First-principles data

At the r2SCAN level, Ti₂GaSb₃ in P4̄m2, #115 shows a density of states within about 0.2 eV of the Fermi energy of 0.439 states/eV per atom, a free-carrier plasma energy averaged over all directions of 3.550 eV, an intraband plasma energy for polarisation parallel to the basal plane of 4.183 eV, a Drude ħω_p (c-axis component) of 1.679 eV, an orientationally averaged ρλ figure of merit of 20.68 10⁻¹⁶ Ω m² and an ab-plane ρ × λ of 14.97 10⁻¹⁶ Ω m². At the r2SCAN level, RbKSeS in P3m1, #156 shows an average electron effective mass of 0.41 m_e. At the MACE-MPA-0 (machine-learned potential) level, Ag₂SnSb in R3m, #160 shows an average volume per atom of 25.2 Å3/atom. According to HSEsol, Co₄PdPt₃ in I4/mmm, #139 (remark: doubtful: it relaxed to a cell whose proportions differ from the given one's by over 8%) has a theoretical energy band gap of 0.00 eV.